DFT results

Compound, Functional, Ratio of bulk to shear moduli (K/G), Longitudinal elastic wave velocity (vl) [km s⁻¹], Transverse sound velocity [km s⁻¹], vm [km s⁻¹], Debye temperature TD [K], Minimum lattice contribution to the thermal conductivity [W/(m·K)]
antarcticite (CaCl2·6H2O), r²SCAN+rVV10, 2.19, 5.00, 2.67, 2.98, 417, 1.3